DFT results

Compound	Space group	Theory	Remark	Result	measured
ScVAs2Br2	Pm	DFT (LDA)	-	theoretical electronic band gap 0.56 eV	-
monoclinic HfZrCl₈	P2, monoclinic	DFT-HSE06	-	theoretical electronic band gap 4.89 eV	-
MoAl3	I4/mmm	RPBE	-	theoretical electronic band gap 0.00 eV	MoAl3 (phase not stated): band gap = 0 eV (metallic, no gap)
rhombohedral Bi	R-3m	BLYP	doubtful: it relaxed to a cell whose proportions differ from the given one's by over 8%	lowest zone-center optical phonon frequency (negative if imaginary) 90.31 cm^-1	-